Simulation summary

Compound	Symmetry	System	Functional	Remark	Result
W2Mo2S7Se	P3m1	-2% biaxial strain in the (0001) plane	DFT (PBEsol)	-	hole eff. mass (directional harmonic avg.) 0.992 m₀
KLaSn2O6	P4/mmm	uniaxial strain ∥ [001]: +2%	PBE+D3	doubtful	hole eff. mass (directional harmonic avg.) 2.227 m₀
Ga7P2As5	R3m	-	r2SCAN meta-GGA	-	hole eff. mass (directional harmonic avg.) 0.158 m₀
Al7P2As5	R3m	-	DFT (PBEsol)	-	hole eff. mass (directional harmonic avg.) 0.284 m₀
LiScO2 (lithium scandium oxide)	P63/mmc	-	r2SCAN meta-GGA	-	hole eff. mass (directional harmonic avg.) 1.178 m₀
Hf2ZrTiS8	P2/m	biaxially strained by -2% in the (001) plane	PBE+D3(BJ)	doubtful: the gap is so narrow that the bands may be inverted	hole eff. mass (directional harmonic avg.) 0.333 m₀
Zr3SiO8	Amm2	in the Zr3TiO8 lattice	SCAN	-	hole eff. mass (directional harmonic avg.) 2.905 m₀
ZrSiC2	P63mc	-	optB88-vdW	-	hole eff. mass (directional harmonic avg.) 0.707 m₀
SnCdZn2O4	Pm	-	DFT (PBE)	doubtful	hole eff. mass (directional harmonic avg.) 1.509 m₀
ScAlO3 (scandium orthoaluminate)	Cm	uniaxial strain ∥ [100]: -0.8%	LAK	doubtful	hole eff. mass (directional harmonic avg.) 1.670 m₀
MgZn3O4	Cm	+4.5% biaxial strain in the (001) plane	PW91	-	hole eff. mass (directional harmonic avg.) 0.575 m₀; total energy per atom referenced to zero strain 25.19 meV atom⁻¹; average in-plane stress (tensile positive) 7.092 GPa
InAlO3	R3c	biaxially strained by +1.5% in the (0001) plane	PBE+D3(BJ)	doubtful	hole eff. mass (directional harmonic avg.) 3.635 m₀